We ran r²SCAN on hexagonal Ga6YCa2 (P6/mmm) (remark: metallic, and in good metals electrons carry most of the heat) and found that its bulk over shear modulus is 1.27, its longitudinal sound speed is 5.05 km/s, its transverse sound speed is 3.13 km/s, its mean sound speed is 3.45 km/s, its Debye temperature is 366 K and its minimum lattice thermal conductivity is 0.80 W/(m K).

We ran r²SCAN on tetragonal RuW4Ta5 (P4/mmm) (remark: metallic, and in good metals electrons carry most of the heat) and found that its bulk over shear modulus is 2.82, its longitudinal sound speed is 4.71 km/s, its transverse sound speed is 2.31 km/s, its mean sound speed is 2.60 km/s, its Debye temperature is 303 K and its minimum lattice thermal conductivity is 0.80 W/(m K).

When CrMnB4 (P6/mmm) is calculated with r²SCAN (remark: metallic, and in good metals electrons carry most of the heat), the bulk over shear modulus is 1.19, the longitudinal sound speed is 9.18 km/s, the transverse sound speed is 5.78 km/s, the mean sound speed is 6.36 km/s, the Debye temperature is 952 K and the minimum lattice thermal conductivity is 2.9 W/(m K).

We ran r²SCAN on trigonal MgBiIO6 (P312) and found that its bulk over shear modulus is 2.19, its longitudinal sound speed is 5.67 km/s, its transverse sound speed is 3.02 km/s, its mean sound speed is 3.38 km/s, its Debye temperature is 428 K and its minimum lattice thermal conductivity is 1.2 W/(m K).